Computed values

Q: What does r2SCAN+rVV10 give for tetragonal Zn₂₃Cd₈MgTe₃₂ (P4̄2m)?
A: The rigidity modulus is 21 GPa and the elastic modulus is 54 GPa.

Task: estimate the r2SCAN+rVV10 result for Al2SnO5 (Cmcm).
Answer: rigidity modulus 87 GPa and elastic modulus 226 GPa

Q: What does r2SCAN give for triclinic Hg₃GeO₄ (P1)?
A: The rigidity modulus is 15 GPa and the elastic modulus is 39 GPa.

Q: What does r2SCAN+rVV10 give for L12 AlNi₃?
A: The rigidity modulus is 105 GPa and the elastic modulus is 269 GPa.
Experimentally, it has a shear modulus of 77 GPa (γ', polycrystalline average) and a Young's modulus of 200 GPa (L1_2, 298 K).

Q: What does r2SCAN give for HfAg (P4/nmm)?
A: The rigidity modulus is 54 GPa and the elastic modulus is 143 GPa.

Q: What does r2SCAN give for monoclinic Ni₃CoGe₄ (P2₁/m)?
A: The rigidity modulus is 74 GPa and the elastic modulus is 192 GPa.

Q: What does r2SCAN give for monoclinic Ta₁₁CaSi₂₄ (C2)?
A: The rigidity modulus is 141 GPa and the elastic modulus is 336 GPa.

Task: estimate the r2SCAN result for Y2Co2Ge2C (C2/m).
Answer: rigidity modulus 70 GPa and elastic modulus 176 GPa

Q: What does r2SCAN give for RbZn4P3 (R-3m)?
A: The rigidity modulus is 35 GPa and the elastic modulus is 87 GPa.

Q: What does PBEsol give for Zr5NbC5 (C2/m)?
A: The rigidity modulus is 147 GPa and the elastic modulus is 361 GPa.

Task: estimate the r2SCAN result for orthorhombic AlFeY (Imma).
Answer: rigidity modulus 54 GPa and elastic modulus 134 GPa

Task: estimate the r2SCAN result for rhombohedral CrLaO₃.
Answer: rigidity modulus 89 GPa and elastic modulus 232 GPa